Calculated properties

When HfSSe/SnS2 heterobilayer (top/bottom) in AbC/BaC stacking, upper layer S-Hf-Se bottom to top (sites labeled bottom to top, uppercase for anions and lowercase for cations, strained to the same lattice parameter) is calculated with HSE06-D3(BJ) on r²SCAN+rVV10 geometries (remark: not checked against measurements; sensitive to the layer spacing, which this method didn't relax), the relative energy ΔE (reference: AbC AcB stacking) is -14.55 meV per unit cell.